- AsLa8P3Se4 (space group R-3m): r²SCAN+rVV10 La 5d orbital occupancy per atom 2.0, La 4f orbital occupancy per atom 0.2, occupied La 4f band center relative to the Fermi level -2.39 eV, As 4s orbital occupancy per atom 1.4, occupied As 4s band center relative to the Fermi level -10.54 eV, As 4p orbital occupancy per atom 3.7
- C12H22Se2Si2 (space group P-1): r²SCAN+rVV10 n-type DOS effective mass 7.5 m₀, effective conduction band density of states (300 K) 5.2e+20 cm⁻³, energy offset of the second conduction band from the first 0.10 eV, hole effective mass mp* 6.1 m₀, density of states effective mass of holes 7.0 m₀, effective valence band density of states (300 K) 4.7e+20 cm⁻³
- CaAl2C2 (space group P-3m1): r²SCAN shifted to the HSE06 gap refractive index n (λ → ∞) 2.72, ε∞ 7.39, index of refraction n for 589 nm light 2.96, static electronic birefringence 0.159, refractive-index anisotropy at 589 nm 0.212, lowest photon energy with direct absorption coefficient α_dir ≥ 1 μm⁻¹ 2.77 eV
- Na2HgTe2 (space group Ibam): r²SCAN+rVV10 shifted to the HSE06 gap refractive index n (λ → ∞) 2.74, ε∞ 7.48, index of refraction n for 589 nm light 3.53, static electronic birefringence 0.161, refractive-index anisotropy at 589 nm 0.395, lowest photon energy with direct absorption coefficient α_dir ≥ 1 μm⁻¹ 1.80 eV
- CoCu7 (space group Fm-3m): DFT-r2SCAN plasma frequency 5.13 eV, rms electron group velocity at EF 5.91 ×10⁵ m/s, product of electrical resistivity ρ and carrier mean free path λ 11.8 ×10⁻¹⁶ Ω m²
- AgO5PaSi (space group C2/c): r²SCAN shifted to the HSE06 gap lowest photon energy with direct absorption coefficient α_dir ≥ 1 μm⁻¹ 4.65 eV, calculated absorption edge offset above Eg 0.14 eV, lowest photon energy with direct absorption coefficient α_dir ≥ 10 μm⁻¹ 5.01 eV, α at 589 nm (direct transitions only) 0.00 per μm, ideal solar cell efficiency η (thickness L = 0.5 μm, direct absorption) 0.0 %
- Ni3Ta4Te16 (space group C2/m): r²SCAN+rVV10 nickel 3d density of states at the Fermi energy per eV per nickel atom 0.17, tantalum 5d density of states at the Fermi energy per eV per tantalum atom 0.32, tellurium 5s density of states at the Fermi energy per eV per tellurium atom 0.006, tellurium 5p density of states at the Fermi energy per eV per tellurium atom 0.19
- BeBr4Na2 (space group Pnma): r²SCAN+rVV10 n-type DOS effective mass 0.35 m₀, effective conduction band density of states (300 K) 5.2e+18 cm⁻³, energy offset of the second conduction band from the first 0.88 eV, hole effective mass mp* 3.7 m₀, density of states effective mass of holes 3.3 m₀, effective valence band density of states (300 K) 1.5e+20 cm⁻³
- GdI6LiNa2 (space group C2): r²SCAN+rVV10 mean atoms-in-molecules (AIM) basin volume for Na 9.9 Å^3, mean atoms-in-molecules (AIM) basin volume for Li 4.3 Å^3, mean atoms-in-molecules (AIM) basin volume for Gd 18.2 Å^3, mean atoms-in-molecules (AIM) basin volume for I 52.8 Å^3
- La4O2S12Ti5 (space group Amm2): r²SCAN shifted to the HSE06 gap refractive index n (λ → ∞) 3.07, ε∞ 9.43, index of refraction n for 589 nm light 2.71, static electronic birefringence 0.208, refractive-index anisotropy at 589 nm 0.150, lowest photon energy with direct absorption coefficient α_dir ≥ 1 μm⁻¹ 1.21 eV
- CuEr2Ge4O12 (space group P-1): DFT-r2SCAN net non-4f magnetic moment 1 μB per formula unit, magnetization excluding 4f moments 0.047 T
- Rb2NaFeOF5 (space group I4mm): r²SCAN+U in-plane (ab) electron effective mass 6.6 m₀, electron effective mass along [001] 2.6 m₀